Calculated properties

Q: What does r2SCAN give for orthorhombic PdGe$_{2}$ (Pnnm)?
A: The D(E$_{F}$) is 0.34 per eV per atom.

Q: What does r2SCAN give for NbCoB3 (Cmcm)?
A: The D(E$_{F}$) is 0.26 per eV per atom.

Task: estimate the r2SCAN result for monoclinic ScAuSi (P2$_{1}$/m).
Answer: D(E$_{F}$) 0.14 per eV per atom

Q: What does r2SCAN give for orthorhombic V$_{5}$Mo$_{6}$Al (Cmmm)?
A: The D(E$_{F}$) is 0.81 per eV per atom.

Q: What does r2SCAN give for Tb3Au3Ga8 (Immm)?
A: The D(E$_{F}$) is 0.23 per eV per atom.

Q: What does r2SCAN give for orthorhombic Sr$_{3}$GaAlSn$_{2}$ (Imm2)?
A: The D(E$_{F}$) is 0.28 per eV per atom.

Task: estimate the r2SCAN result for tetragonal CuAg$_{3}$Zn$_{12}$ (P4/mmm).
Answer: D(E$_{F}$) 0.25 per eV per atom

Task: estimate the r2SCAN result for tetragonal YPd$_{2}$Zn$_{4}$ (P4$_{2}$/mnm).
Answer: D(E$_{F}$) 0.34 per eV per atom

Task: estimate the r2SCAN result for hexagonal TiNbCP (P6$_{3}$mc).
Answer: D(E$_{F}$) 0.20 per eV per atom

Q: What does r2SCAN give for hexagonal Mn$_{3}$Ni (P6$_{3}$/mmc)?
A: The D(E$_{F}$) is 0.43 per eV per atom.

Task: estimate the r2SCAN result for tetragonal La$_{2}$Sc$_{4}$Ge$_{3}$O$_{2}$ (I4/mmm).
Answer: D(E$_{F}$) 0.32 per eV per atom

Q: What does r2SCAN give for LaMg4Zn2 (Cmmm)?
A: The D(E$_{F}$) is 0.55 per eV per atom.

Q: What does r2SCAN give for monoclinic Sr$_{5}$Ga$_{4}$ (C2/m)?
A: The D(E$_{F}$) is 0.59 per eV per atom.

Task: estimate the r2SCAN result for monoclinic HfRh$_{2}$Pt$_{8}$ (C2/m).
Answer: D(E$_{F}$) 1.04 per eV per atom

Q: What does r2SCAN give for tetragonal Y$_{4}$CSe$_{3}$ (I4/mmm)?
A: The D(E$_{F}$) is 0.34 per eV per atom.

Task: estimate the r2SCAN result for monoclinic IrAg$_{2}$Ga$_{8}$ (C2/m).
Answer: D(E$_{F}$) 0.24 per eV per atom

Q: What does r2SCAN give for tetragonal Sr$_{2}$Au$_{4}$AlGe$_{3}$ (P$\bar{4}$m2)?
A: The D(E$_{F}$) is 0.36 per eV per atom.

Q: What does r2SCAN give for Y2ReB6 (Pbam)?
A: The D(E$_{F}$) is 0.19 per eV per atom.

Task: estimate the r2SCAN result for tetragonal Sc$_{2}$AgGa$_{9}$ (P4/mmm).
Answer: D(E$_{F}$) 0.35 per eV per atom

Task: estimate the r2SCAN result for hexagonal GaZr$_{4}$N$_{3}$ (P6$_{3}$/mmc).
Answer: D(E$_{F}$) 0.24 per eV per atom

Q: What does r2SCAN+rVV10 give for Ag5MnCl12 (C2/m)?
A: The D(E$_{F}$) is 0.19 per eV per atom.

Task: estimate the r2SCAN result for Hf2Ni9Sn (P4/mmm).
Answer: D(E$_{F}$) 0.15 per eV per atom

Task: estimate the r2SCAN result for monoclinic LaRhAl$_{11}$ (C2/m).
Answer: D(E$_{F}$) 0.37 per eV per atom

Q: What does r2SCAN give for FeSn3 (I41/acd)?
A: The D(E$_{F}$) is 0.41 per eV per atom.